- bare RuAl(110) surface, surface Ru atom (bonded to 6 Al and 4 Ru, and to 2 C of the adsorbate; 0.1 Å above the adsorbate-free surface's top heavy atom) beside intact adsorbed acetylacetone (enol), surface coverage 1.00 nm⁻²: PBEsol ΔSCF on r2SCAN+rVV10 geometries (remark: its lab check passed, but had no case like this) Ru 3d5/2 BE shift from the substrate signal 0.20 eV